Relaxed structures from a DFT study of these cases:
- HfCl4 adsorbed on a full inhibitor layer of benzoic acid (bound by PhCOOH + OH* → C7H5O2* + H2O; 3.4 per nm²) on amorphous SiO2 with 4.1 OH per nm²
- the reaction [C7H5O2]* + HfCl4 → Cl* + [C7H5O2]HfCl3 at a full inhibitor layer of benzoic acid (bound by PhCOOH + OH* → C7H5O2* + H2O; 3.4 per nm²) on amorphous SiO2 with 4.1 OH per nm²
- the reaction O-H* + HfCl4 → O-HfCl3* + HCl at a full inhibitor layer of benzoic acid (bound by PhCOOH + OH* → C7H5O2* + H2O; 3.4 per nm²) on amorphous SiO2 with 4.1 OH per nm²
- HfCl4 adsorbed on a full inhibitor layer of benzoic acid (bound by PhCOOH + OH* → C7H5O2* + H2O; 3.4 per nm²), less one molecule per cell, on amorphous SiO2 with 4.1 OH per nm²
- the reaction [C7H5O2]* + HfCl4 → Cl* + [C7H5O2]HfCl3 at a full inhibitor layer of benzoic acid (bound by PhCOOH + OH* → C7H5O2* + H2O; 3.4 per nm²), less one molecule per cell, on amorphous SiO2 with 4.1 OH per nm²
- the reaction O-H* + HfCl4 → O-HfCl3* + HCl at a full inhibitor layer of benzoic acid (bound by PhCOOH + OH* → C7H5O2* + H2O; 3.4 per nm²), less one molecule per cell, on amorphous SiO2 with 4.1 OH per nm²

They can include metastable forms and reference structures, such as a clean host or a free molecule. Learned potentials proposed many of the starting structures, and made any amorphous part.

A slab (C35Cl4H32HfO65Si29), relaxed in r2SCAN+rVV10 with the first 34 atoms held:
166
Lattice="12.0481 0 0 -0.1842 12.0409 0 0 0 30" pbc="T T F"
H 6.495 8.504 6
H 1.397 2.37 6.221
H 5.891 4.253 6.189
H 11.44 11.547 6.236
O 0.269 11.591 6.618
O 0.771 2.226 6.933
O 8.161 3.645 7.092
H 10.633 4.226 7.212
Si 6.606 3.958 7.436
Si 6.571 8.685 7.449
Si 0.771 0.764 7.654
O 7.192 10.182 7.744
H 2.94 4.14 7.884
Si 9.444 3.98 8.027
O 5.941 2.668 8.148
O 7.549 7.546 8.092
O 5.076 8.57 8.086
O 2.237 0.405 8.21
O 6.488 5.182 8.481
O 9.145 0.083 8.704
O 11.695 0.874 8.784
O 9.067 5.368 8.81
O 3.884 10.753 8.875
O 9.703 2.679 8.951
Si 7.654 6.183 8.968
Si 7.948 10.878 9.001
Si 3.326 0.06 9.346
Si 10.2 1.178 9.301
Si 4.285 9.267 9.312
O 8.806 9.659 9.647
O 2.968 8.441 9.835
O 6.863 11.426 10.101
O 5.329 9.28 10.562
O 2.308 11.819 10.685
Si 2.988 4.296 9.328
O 2.974 5.89 9.482
O 4.472 1.164 9.669
Si 5.347 2.53 9.653
O 4.358 3.749 9.982
O 1.78 3.563 10.125
O 7.287 6.496 10.498
Si 2.851 7.027 10.591
O 6.545 2.691 10.739
O 10.352 1.107 10.908
Si 9.235 9.482 11.2
O 1.425 6.81 11.336
O 10.727 10.006 11.451
O 11.755 3.277 11.601
O 4.15 7.038 11.577
Si 1.328 3.31 11.665
O 9.026 7.977 11.719
Si 7.144 11.488 11.721
O 9.06 3.183 11.771
Si 10.469 2.369 11.936
Si 7.597 2.491 11.943
Si 7.677 7.097 11.933
Si 4.99 8.393 11.923
O 7.896 0.91 11.996
Si 2.022 0.298 12.135
O 8.26 10.406 12.089
O 1.992 1.923 12.212
O 0.338 11.828 12.371
O 6.441 7.99 12.518
O 1.792 4.568 12.597
Si 1.249 6.086 12.79
Si 11.443 10.598 12.77
O 8.023 5.903 12.936
O 4.014 9.264 12.876
O 6.028 11.228 12.89
O 0.275 9.35 13.301
O 2.778 11.626 13.25
O 10.745 1.797 13.423
O 7.024 2.855 13.418
O 11.783 6.048 13.399
O 1.991 7.181 13.755
O 10.366 11.219 13.844
Si 3.37 10.285 13.95
Si 1.177 8.477 14.327
Si 10.182 0.669 14.413
O 5.499 5.622 14.413
Si 8.574 5.72 14.43
O 9.266 4.271 14.536
Si 5.9 11.405 14.509
O 8.617 0.997 14.629
Si 7.319 1.959 14.735
O 9.692 6.872 14.755
O 6.098 0.912 14.906
Si 11.262 6.541 14.862
O 2.276 9.519 14.88
O 4.53 10.729 14.967
O 0.09 7.833 15.351
O 7.086 10.567 15.385
H 9.445 3.955 15.455
O 1.253 4.478 15.523
C 6.054 5.849 15.457
O 7.412 5.971 15.566
H 9.376 9.506 15.775
O 10.921 0.767 15.874
H 3.467 5.543 15.903
O 7.235 2.894 16.067
O 11.374 5.462 16.106
C 0.371 4.637 16.337
H 0.502 11.309 16.421
C 6.981 10.445 16.703
C 3.998 5.807 16.81
C 5.376 6.023 16.757
C 9.162 9.227 16.801
O 9.186 3.468 17.013
C 10.358 0.407 17.07
H 1.707 2.483 17.077
C 8.003 3.21 17.127
H 11.057 8.293 17.123
O 9.199 0.613 17.335
O 6.076 11.043 17.31
Cl 3.728 0.725 17.368
C 7.954 9.604 17.393
H 5.332 2.947 17.491
C 0.23 11.169 17.46
C 10.096 8.528 17.551
C 0.32 4.002 17.665
C 1.119 2.883 17.893
C 6.081 6.359 17.916
H 7.149 6.522 17.862
H 1.914 9.925 17.9
C 3.335 5.911 18.023
C 11.112 11.748 17.958
H 2.27 5.723 18.076
C 1.026 10.401 18.294
C 5.871 3.113 18.413
C 7.257 3.278 18.387
H 10.959 5.388 18.499
C 11.598 4.538 18.698
C 7.684 9.226 18.715
C 9.826 8.169 18.865
Hf 4.857 11.706 19.006
C 1.149 2.298 19.148
C 5.41 6.467 19.122
C 4.04 6.235 19.178
H 6.736 9.471 19.161
H 1.748 1.413 19.318
Cl 4.202 9.484 19.254
C 10.756 11.581 19.297
H 10.578 7.642 19.441
C 8.608 8.504 19.444
H 9.036 3.623 19.52
H 4.114 3.082 19.636
C 5.191 3.195 19.618
C 7.959 3.524 19.566
C 0.688 10.256 19.635
H 9.832 12.023 19.652
C 11.668 3.977 19.965
H 5.956 6.724 20.021
Cl 7.087 0.155 20.063
H 3.518 6.311 20.125
C 11.581 10.853 20.137
C 0.413 2.855 20.189
H 1.333 9.682 20.29
H 8.385 8.221 20.465
C 5.892 3.44 20.795
C 7.272 3.602 20.768
H 11.095 4.408 20.779
Cl 3.742 0.369 20.857
H 0.457 2.407 21.175
H 11.318 10.735 21.182
H 5.359 3.489 21.737
H 7.814 3.773 21.69

A slab (C35Cl4H32HfO65Si29), relaxed in r2SCAN+rVV10 with the first 34 atoms held:
166
Lattice="12.0481 0 0 -0.1842 12.0409 0 0 0 30" pbc="T T F"
H 6.495 8.504 6
H 1.397 2.37 6.221
H 5.891 4.253 6.189
H 11.44 11.547 6.236
O 0.269 11.591 6.618
O 0.771 2.226 6.933
O 8.161 3.645 7.092
H 10.633 4.226 7.212
Si 6.606 3.958 7.436
Si 6.571 8.685 7.449
Si 0.771 0.764 7.654
O 7.192 10.182 7.744
H 2.94 4.14 7.884
Si 9.444 3.98 8.027
O 5.941 2.668 8.148
O 7.549 7.546 8.092
O 5.076 8.57 8.086
O 2.237 0.405 8.21
O 6.488 5.182 8.481
O 9.145 0.083 8.704
O 11.695 0.874 8.784
O 9.067 5.368 8.81
O 3.884 10.753 8.875
O 9.703 2.679 8.951
Si 7.654 6.183 8.968
Si 7.948 10.878 9.001
Si 3.326 0.06 9.346
Si 10.2 1.178 9.301
Si 4.285 9.267 9.312
O 8.806 9.659 9.647
O 2.968 8.441 9.835
O 6.863 11.426 10.101
O 5.329 9.28 10.562
O 2.308 11.819 10.685
Si 2.99 4.297 9.326
O 2.983 5.891 9.474
O 4.474 1.164 9.669
Si 5.348 2.529 9.655
O 4.357 3.747 9.984
O 1.778 3.567 10.122
O 7.289 6.493 10.501
Si 2.853 7.025 10.587
O 6.544 2.689 10.746
O 10.352 1.109 10.909
Si 9.232 9.479 11.201
O 1.426 6.798 11.326
O 10.724 10.008 11.453
O 11.753 3.28 11.597
O 4.152 7.036 11.574
Si 1.326 3.311 11.662
O 9.026 7.973 11.722
Si 7.143 11.487 11.72
O 9.056 3.183 11.779
Si 10.468 2.372 11.936
Si 7.673 7.097 11.938
Si 4.988 8.393 11.921
O 7.898 0.908 12
Si 7.595 2.489 11.951
Si 2.023 0.299 12.135
O 8.255 10.401 12.09
O 1.991 1.924 12.208
O 0.339 11.827 12.373
O 6.438 7.994 12.519
O 1.792 4.564 12.599
Si 1.252 6.084 12.786
Si 11.442 10.599 12.773
O 4.006 9.266 12.867
O 6.02 11.23 12.881
O 8.002 5.906 12.954
O 0.27 9.349 13.303
O 2.781 11.63 13.253
O 10.752 1.801 13.423
O 7.018 2.848 13.427
O 11.786 6.043 13.393
O 1.996 7.189 13.737
O 10.369 11.223 13.849
Si 3.371 10.285 13.947
Si 1.181 8.476 14.322
Si 10.189 0.675 14.417
Si 8.569 5.723 14.443
O 9.259 4.271 14.539
O 5.472 5.7 14.512
Si 5.907 11.392 14.502
O 8.625 1.001 14.633
Si 7.321 1.953 14.745
O 9.697 6.87 14.752
O 6.108 0.896 14.917
Si 11.266 6.536 14.858
O 2.276 9.52 14.878
O 4.537 10.717 14.963
O 0.103 7.822 15.346
O 7.107 10.541 15.347
H 9.45 3.951 15.454
O 1.331 4.606 15.545
C 6.068 5.872 15.542
O 7.432 5.971 15.603
H 9.46 9.581 15.763
O 10.932 0.782 15.874
O 7.245 2.879 16.084
O 11.378 5.448 16.096
H 3.487 5.634 16.08
C 0.425 4.696 16.344
H 0.536 11.363 16.419
C 7.01 10.395 16.664
C 9.236 9.264 16.775
C 5.446 5.998 16.876
O 9.216 3.424 17.008
C 4.062 5.834 16.976
C 10.379 0.414 17.073
H 1.889 2.625 17.097
C 8.038 3.158 17.14
H 11.166 8.421 17.122
O 9.212 0.579 17.333
C 7.996 9.564 17.345
O 6.097 10.971 17.28
Cl 3.787 0.7 17.388
C 10.187 8.6 17.534
C 0.273 11.223 17.46
H 5.374 2.921 17.565
C 0.395 4.048 17.667
C 1.261 2.981 17.903
H 7.278 6.368 17.933
H 1.962 9.985 17.883
C 6.207 6.244 18.022
C 11.153 11.792 17.965
C 3.453 5.9 18.22
H 2.382 5.763 18.307
C 1.077 10.457 18.287
C 7.328 3.167 18.422
C 5.941 3.025 18.478
H 10.937 5.34 18.484
C 7.713 9.137 18.65
C 11.624 4.529 18.689
C 9.905 8.195 18.833
Hf 4.888 11.587 18.986
H 6.739 9.315 19.075
Cl 4.213 9.359 19.135
C 1.298 2.386 19.154
H 1.943 1.534 19.33
C 5.589 6.314 19.259
C 10.809 11.624 19.308
C 4.215 6.134 19.36
H 10.671 7.695 19.415
C 8.656 8.447 19.386
H 9.142 3.425 19.524
C 8.065 3.339 19.593
C 0.748 10.305 19.629
H 10.067 0.015 19.669
H 4.217 2.967 19.746
C 5.295 3.058 19.705
C 11.702 3.962 19.953
H 6.181 6.499 20.148
C 11.645 10.901 20.141
Cl 6.933 12.019 20.064
C 0.507 2.887 20.183
H 3.734 6.183 20.33
H 1.4 9.73 20.277
H 8.419 8.122 20.392
C 7.414 3.367 20.816
H 11.088 4.35 20.758
Cl 3.769 0.2 20.856
C 6.032 3.227 20.873
H 0.553 2.428 21.165
H 11.393 10.782 21.189
H 7.985 3.48 21.73
H 5.524 3.234 21.83

A slab (C35H32O65Si29), relaxed in r2SCAN+rVV10 with the first 34 atoms held:
161
Lattice="12.0481 0 0 -0.1842 12.0409 0 0 0 30" pbc="T T F"
H 6.495 8.504 6
H 1.397 2.37 6.221
H 5.891 4.253 6.189
H 11.44 11.547 6.235
O 0.269 11.591 6.618
O 0.771 2.226 6.933
O 8.161 3.645 7.092
H 10.633 4.226 7.212
Si 6.606 3.958 7.436
Si 6.571 8.685 7.449
Si 0.771 0.764 7.654
O 7.192 10.182 7.744
H 2.94 4.14 7.884
Si 9.444 3.98 8.027
O 5.941 2.668 8.148
O 7.549 7.546 8.092
O 5.076 8.57 8.086
O 2.237 0.405 8.21
O 6.488 5.182 8.481
O 9.145 0.083 8.704
O 11.695 0.874 8.784
O 9.067 5.368 8.81
O 3.884 10.753 8.875
O 9.703 2.679 8.951
Si 7.654 6.183 8.968
Si 7.948 10.878 9.001
Si 3.326 0.06 9.346
Si 10.2 1.178 9.301
Si 4.285 9.267 9.312
O 8.806 9.659 9.647
O 2.968 8.441 9.835
O 6.863 11.426 10.101
O 5.329 9.28 10.562
O 2.308 11.819 10.685
Si 3.001 4.298 9.323
O 2.996 5.892 9.467
O 4.467 1.165 9.663
Si 5.346 2.523 9.652
O 4.369 3.751 9.983
O 1.792 3.567 10.118
O 7.309 6.473 10.514
Si 2.851 7.023 10.58
O 6.531 2.648 10.754
O 10.339 1.105 10.904
Si 9.223 9.489 11.21
O 1.413 6.786 11.298
O 11.742 3.294 11.549
O 10.703 10.032 11.5
Si 1.315 3.314 11.648
O 4.141 7.036 11.578
O 9.034 3.207 11.695
O 9.023 7.98 11.727
Si 7.128 11.489 11.719
Si 10.443 2.403 11.884
Si 7.598 2.489 11.95
Si 7.681 7.093 11.948
Si 4.982 8.395 11.922
Si 2.007 0.293 12.134
O 7.894 0.902 12.071
O 8.233 10.399 12.091
O 1.962 1.922 12.207
O 0.326 11.823 12.4
O 6.426 7.968 12.523
O 1.769 4.568 12.593
Si 1.233 6.096 12.767
Si 11.389 10.636 12.834
O 5.962 11.202 12.815
O 3.998 9.253 12.876
O 8.035 5.937 13.002
O 2.771 11.628 13.247
O 10.663 1.88 13.382
O 7.094 2.908 13.43
O 11.772 6.04 13.39
O 0.162 9.373 13.421
O 1.955 7.232 13.695
Si 3.366 10.286 13.949
O 10.317 11.306 13.884
Si 1.146 8.489 14.357
Si 5.907 11.4 14.442
Si 10.217 0.777 14.451
O 5.546 5.426 14.543
Si 8.556 5.74 14.505
O 9.168 4.255 14.635
O 6.103 0.934 14.738
Si 7.317 1.994 14.751
O 8.688 1.125 14.864
Si 11.308 6.483 14.887
O 9.738 6.814 14.851
O 2.266 9.525 14.874
O 4.535 10.745 14.946
O 7.137 10.603 15.243
O 0.133 7.762 15.411
H 9.421 3.928 15.521
O 1.536 4.833 15.511
C 6.048 6.019 15.461
O 7.402 6.113 15.623
H 3.437 6.16 15.624
O 11.269 1.018 15.684
H 1.615 1.133 15.668
H 9.132 9.13 15.75
O 7.028 2.891 16.107
O 11.473 5.323 16.065
C 0.628 4.75 16.309
H 3.919 0.637 16.454
C 3.902 6.677 16.452
C 5.296 6.714 16.528
C 1.774 0.571 16.579
C 7.087 10.777 16.598
C 9.038 9.195 16.826
C 11.333 0.377 16.881
C 3.061 0.298 17.02
O 9.023 3.22 17.082
C 7.806 3.262 17.13
O 6.275 11.525 17.099
H 10.681 7.878 17.235
C 0.674 0.134 17.322
H 2.742 3.502 17.251
H 5.118 3.635 17.394
H 2.058 7.266 17.374
C 3.141 7.288 17.435
C 8.051 9.996 17.391
O 10.344 0.043 17.484
C 0.712 4.061 17.608
C 5.925 7.368 17.587
H 7.006 7.382 17.648
C 9.896 8.486 17.658
C 1.92 3.454 17.954
H 10.739 4.467 18.196
C 3.072 11.614 18.191
C 7.062 3.787 18.29
C 5.675 3.941 18.271
C 11.674 4.008 18.483
C 3.768 7.94 18.492
H 4.083 11.385 18.506
C 0.688 11.467 18.509
C 5.156 7.981 18.566
C 7.935 10.094 18.78
C 1.976 11.187 18.938
C 9.764 8.566 19.039
H 11.866 11.14 19.067
C 2.04 2.793 19.165
H 7.171 10.744 19.188
H 3.965 4.685 19.324
H 3.172 8.422 19.257
H 2.971 2.305 19.423
H 8.869 4.067 19.397
C 7.795 4.197 19.405
C 5.034 4.523 19.354
H 5.644 8.488 19.389
C 8.782 9.375 19.603
C 11.798 3.338 19.691
H 10.436 8 19.675
H 2.128 10.633 19.857
C 0.954 2.731 20.031
H 10.952 3.276 20.366
C 7.148 4.76 20.492
C 5.767 4.929 20.463
H 8.685 9.448 20.68
H 1.045 2.197 20.97
H 5.26 5.39 21.303
H 7.718 5.077 21.357

A slab (C35H32O65Si29), relaxed in r2SCAN+rVV10 with the first 34 atoms held:
161
Lattice="12.0481 0 0 -0.1842 12.0409 0 0 0 30" pbc="T T F"
H 6.495 8.504 6
H 1.397 2.37 6.221
H 5.891 4.253 6.189
H 11.44 11.547 6.236
O 0.269 11.591 6.618
O 0.771 2.226 6.933
O 8.161 3.645 7.092
H 10.633 4.226 7.212
Si 6.606 3.958 7.436
Si 6.571 8.685 7.449
Si 0.771 0.764 7.654
O 7.192 10.182 7.744
H 2.94 4.14 7.884
Si 9.444 3.98 8.027
O 5.941 2.668 8.148
O 7.549 7.546 8.092
O 5.076 8.57 8.086
O 2.237 0.405 8.21
O 6.488 5.182 8.481
O 9.145 0.083 8.704
O 11.695 0.874 8.784
O 9.067 5.368 8.81
O 3.884 10.753 8.875
O 9.703 2.679 8.951
Si 7.654 6.183 8.968
Si 7.948 10.878 9.001
Si 3.326 0.06 9.346
Si 10.2 1.178 9.301
Si 4.285 9.267 9.312
O 8.806 9.659 9.647
O 2.968 8.441 9.835
O 6.863 11.426 10.101
O 5.329 9.28 10.562
O 2.308 11.819 10.685
Si 3 4.299 9.321
O 3.001 5.892 9.461
O 4.469 1.163 9.663
Si 5.347 2.523 9.655
O 4.366 3.749 9.984
O 1.786 3.568 10.109
O 7.317 6.468 10.518
Si 2.85 7.021 10.576
O 6.524 2.652 10.77
O 10.332 1.105 10.905
Si 9.221 9.489 11.208
O 1.41 6.778 11.286
O 11.735 3.293 11.542
O 10.701 10.038 11.484
Si 1.308 3.316 11.639
O 4.142 7.032 11.572
O 9.028 3.201 11.717
O 9.025 7.982 11.729
Si 7.125 11.487 11.719
Si 10.441 2.4 11.889
Si 4.982 8.39 11.919
Si 7.589 2.487 11.967
Si 7.686 7.09 11.955
Si 2.004 0.297 12.13
O 7.884 0.9 12.079
O 8.234 10.4 12.092
O 1.957 1.925 12.199
O 0.325 11.824 12.39
O 6.427 7.968 12.52
O 1.765 4.567 12.582
Si 1.233 6.096 12.761
Si 11.394 10.63 12.817
O 5.957 11.198 12.813
O 3.992 9.252 12.865
O 8.049 5.945 13.017
O 2.766 11.634 13.244
O 10.682 1.867 13.382
O 11.77 6.05 13.38
O 0.162 9.361 13.392
O 7.089 2.893 13.459
O 1.963 7.247 13.666
Si 3.356 10.284 13.934
O 10.334 11.292 13.883
Si 1.145 8.488 14.336
Si 10.237 0.761 14.447
Si 5.9 11.379 14.442
O 5.514 5.563 14.545
Si 8.566 5.731 14.521
O 9.18 4.252 14.658
O 6.114 0.909 14.765
Si 7.334 1.961 14.763
O 8.703 1.085 14.852
Si 11.326 6.471 14.891
O 9.755 6.796 14.888
O 2.253 9.531 14.861
O 4.521 10.738 14.937
O 7.131 10.57 15.231
O 1.63 4.992 15.396
O 0.143 7.763 15.4
C 6.058 6.073 15.489
H 9.363 3.932 15.574
O 7.413 6.099 15.638
H 3.476 6.544 15.604
O 11.269 1.003 15.697
H 1.627 1.119 15.779
H 9.193 9.188 15.75
O 11.564 5.303 16.054
O 7.174 2.785 16.181
C 0.772 4.833 16.238
C 3.973 6.906 16.496
H 3.877 0.433 16.572
C 5.355 6.741 16.608
C 7.048 10.71 16.588
C 1.736 0.56 16.7
C 9.122 9.295 16.825
C 11.282 0.518 16.964
C 2.995 0.182 17.146
O 9.175 3.252 17.078
H 3.101 4.019 17.119
O 6.16 11.368 17.088
C 8.049 2.809 17.208
H 10.878 8.138 17.238
C 0.602 0.216 17.439
H 2.193 7.657 17.428
C 8.083 10.034 17.384
C 1.006 4.168 17.53
C 3.265 7.518 17.518
O 10.273 0.347 17.603
C 6.026 7.195 17.746
C 10.058 8.699 17.662
H 5.519 1.982 17.813
C 2.32 3.812 17.841
H 7.1 7.076 17.82
H 11.009 4.198 18.187
C 2.941 11.482 18.314
C -0.025 3.924 18.44
C 7.537 2.284 18.483
C 6.207 1.897 18.644
H 3.926 11.147 18.618
C 0.555 11.552 18.637
C 3.932 7.956 18.658
C 5.309 7.795 18.771
C 7.992 10.185 18.771
C 9.956 8.835 19.04
C 2.602 3.216 19.058
C 1.813 11.159 19.067
H 7.187 10.787 19.173
H 11.708 11.298 19.192
H 3.623 2.958 19.306
H 9.48 2.399 19.366
C 8.446 2.133 19.535
H 3.375 8.428 19.459
C 0.266 3.308 19.649
C 8.923 9.584 19.598
H 5.828 8.144 19.655
H 10.692 8.362 19.681
C 5.787 1.383 19.862
H 4.756 1.074 19.988
C 1.575 2.956 19.959
H 1.914 10.59 19.984
H 11.52 3.108 20.359
C 8.022 1.611 20.744
H 8.851 9.701 20.673
C 6.69 1.242 20.91
H 1.797 2.477 20.906
H 8.728 1.481 21.555
H 6.356 0.834 21.857

A slab (C35H32O65Si29), relaxed in r2SCAN+rVV10 with the first 34 atoms held:
161
Lattice="12.0481 0 0 -0.1842 12.0409 0 0 0 30" pbc="T T F"
H 6.495 8.504 6
H 1.397 2.37 6.221
H 5.891 4.253 6.189
H 11.44 11.547 6.236
O 0.269 11.591 6.618
O 0.771 2.226 6.933
O 8.161 3.645 7.092
H 10.633 4.226 7.212
Si 6.606 3.958 7.436
Si 6.571 8.685 7.449
Si 0.771 0.764 7.654
O 7.192 10.182 7.744
H 2.94 4.14 7.884
Si 9.444 3.98 8.027
O 5.941 2.668 8.148
O 7.549 7.546 8.092
O 5.076 8.57 8.086
O 2.237 0.405 8.21
O 6.488 5.182 8.481
O 9.145 0.083 8.704
O 11.695 0.874 8.784
O 9.067 5.368 8.81
O 3.884 10.753 8.875
O 9.703 2.679 8.951
Si 7.654 6.183 8.968
Si 7.948 10.878 9.001
Si 3.326 0.06 9.346
Si 10.2 1.178 9.301
Si 4.285 9.267 9.312
O 8.806 9.659 9.647
O 2.968 8.441 9.835
O 6.863 11.426 10.101
O 5.329 9.28 10.562
O 2.308 11.819 10.685
Si 3.01 4.306 9.325
O 3.006 5.898 9.468
O 4.471 1.166 9.666
Si 5.352 2.524 9.657
O 4.377 3.753 9.984
O 1.803 3.578 10.126
O 7.316 6.473 10.515
Si 2.855 7.025 10.588
O 6.544 2.665 10.761
O 10.33 1.085 10.903
Si 9.232 9.492 11.206
O 1.42 6.774 11.307
O 11.754 3.269 11.537
O 10.714 10.035 11.48
O 4.148 7.04 11.579
Si 1.33 3.315 11.654
O 9.035 7.983 11.719
Si 7.127 11.48 11.721
O 9.06 3.197 11.766
Si 10.473 2.366 11.883
Si 7.684 7.109 11.946
Si 4.984 8.401 11.928
Si 7.596 2.479 11.965
Si 2.012 0.294 12.135
O 7.892 0.899 12.056
O 8.247 10.404 12.09
O 1.98 1.924 12.206
O 0.322 11.84 12.38
O 6.442 8.002 12.508
O 1.753 4.564 12.613
Si 1.228 6.098 12.785
Si 11.407 10.634 12.813
O 5.968 11.199 12.821
O 3.995 9.258 12.878
O 8.039 5.962 13.007
O 2.761 11.621 13.249
O 10.685 1.876 13.394
O 11.761 6.047 13.402
O 0.192 9.378 13.39
O 7.126 2.904 13.458
O 1.951 7.241 13.7
H 9.337 3.859 13.763
O 10.338 11.291 13.87
Si 3.359 10.283 13.958
Si 10.228 0.75 14.449
O 5.499 5.862 14.407
Si 1.141 8.494 14.361
Si 8.548 5.736 14.515
Si 5.901 11.394 14.451
O 9.214 4.262 14.631
O 6.096 0.93 14.742
O 8.688 1.072 14.804
Si 7.325 1.967 14.78
Si 11.302 6.487 14.909
O 9.724 6.805 14.888
O 2.263 9.523 14.887
O 4.527 10.746 14.951
O 7.12 10.58 15.251
O 0.107 7.791 15.406
O 1.593 4.97 15.526
C 6.034 6.115 15.452
O 7.388 5.974 15.643
H 3.467 6.576 15.63
O 11.246 0.993 15.704
H 1.59 1.283 15.796
H 9.113 9.11 15.792
O 11.501 5.326 16.069
O 7.311 2.777 16.189
C 0.671 4.774 16.287
H 3.895 0.759 16.529
C 1.758 0.592 16.612
O 5.191 3.377 16.647
C 3.962 6.814 16.562
C 7.049 10.741 16.608
C 5.343 6.621 16.656
C 11.327 0.305 16.877
C 8.969 9.131 16.864
C 3.05 0.299 17.024
C 6.275 3.026 17.035
O 6.263 11.525 17.097
C 0.668 0.02 17.275
H 10.603 7.809 17.295
H 2.885 3.871 17.421
C 7.955 9.91 17.415
C 0.741 3.963 17.512
O 10.154 12.019 17.489
H 2.184 7.439 17.583
C 3.255 7.281 17.657
C 9.797 8.399 17.706
H 10.661 3.859 17.812
C 6.013 6.898 17.848
H 7.085 6.761 17.91
H 8.331 1.542 18.048
C 2.002 3.583 17.978
C 3.075 11.453 18.074
C 11.633 3.573 18.195
C 0.696 11.19 18.346
H 4.09 11.209 18.365
C 6.653 2.835 18.451
C 1.99 10.881 18.734
C 7.729 2.021 18.81
C 7.775 9.955 18.8
H -0.165 10.761 18.846
C 5.295 7.356 18.945
C 3.921 7.548 18.85
C 2.102 2.825 19.136
H 5.045 4.074 19.13
C 9.607 8.431 19.081
H 6.986 10.58 19.199
C 11.744 2.799 19.339
C 5.869 3.441 19.434
H 3.077 2.516 19.492
C 8.594 9.212 19.631
H 2.158 10.192 19.553
H 10.253 7.846 19.726
H 3.366 7.909 19.709
C 0.953 2.431 19.813
H 10.848 2.478 19.857
H 5.813 7.568 19.873
C 8 1.799 20.153
H 8.813 1.138 20.429
H 1.035 1.821 20.705
H 8.447 9.239 20.704
C 6.166 3.239 20.773
C 7.226 2.412 21.133
H 5.572 3.725 21.537
H 7.448 2.243 22.18
